DFT results

When Ba$_4$OSb$_2$ (I4mm) is calculated with DFT (r2SCAN), the maximum thickness-extensional electromechanical coupling coefficient k_t² is 5.4 %, the largest longitudinal piezoelectric strain constant d$_{33}$* is 16.0 pC/N, the maximum longitudinal piezoelectric stress coefficient is 0.71 C m⁻², the largest longitudinal piezoelectric voltage constant (g$_{33}$,max) is 92.1 mV m/N, the hydrostatic charge constant (d$_h$) is 8.4 pC/N and the highest shear piezoelectric constant d of any crystal cut is 14.0 pC/N.

We ran DFT (r2SCAN) on Ca4BiSbO (I4mm) and found that its maximum thickness-extensional electromechanical coupling coefficient k_t² is 17.5 %, its largest longitudinal piezoelectric strain constant d$_{33}$* is 30.3 pC/N, its maximum longitudinal piezoelectric stress coefficient is 1.62 C m⁻², its largest longitudinal piezoelectric voltage constant (g$_{33}$,max) is 125.1 mV m/N, its hydrostatic charge constant (d$_h$) is 18.0 pC/N and its highest shear piezoelectric constant d of any crystal cut is 28.1 pC/N.

We ran DFT (r2SCAN) on AsBaHMg (P3m1) and found that its maximum thickness-extensional electromechanical coupling coefficient k_t² is 14.4 %, its largest longitudinal piezoelectric strain constant d$_{33}$* is 27.0 pC/N, its maximum longitudinal piezoelectric stress coefficient is 1.05 C m⁻², its largest transverse piezoelectric stress coefficient e$_{31}$,f of a film clamped in plane is 0.89 C m⁻², its largest longitudinal piezoelectric voltage constant (g$_{33}$,max) is 157.3 mV m/N and its largest ratio of the squared effective piezoelectric coefficient e$_{31}$,f to the absolute permittivity is 6.6 GPa.

When BiKO$_2$ (Cm) is calculated with DFT (r2SCAN), the maximum thickness-extensional electromechanical coupling coefficient k_t² is 45.6 % and the maximum longitudinal piezoelectric stress coefficient is 4.49 C m⁻².

When I$_2$S$_2$ (C2) is calculated with DFT (r2SCAN), the maximum thickness-extensional electromechanical coupling coefficient k_t² is 45.3 %, the largest longitudinal piezoelectric strain constant d$_{33}$* is 89.3 pC/N, the maximum longitudinal piezoelectric stress coefficient is 0.99 C m⁻², the largest longitudinal piezoelectric voltage constant (g$_{33}$,max) is 520.4 mV m/N, the hydrostatic charge constant (d$_h$) is 115.4 pC/N and the highest shear piezoelectric constant d of any crystal cut is 162.2 pC/N.